First-principles data

HfSnO4 [#65] ((100)-plane biaxial strain: +1.6%) was studied in PET-OMat-S (machine-learned potential), where its E_strained − E_unstrained equals 9.555 meV atom⁻¹ and its half-trace of the in-plane stress tensor (compression negative) equals 7.288 GPa.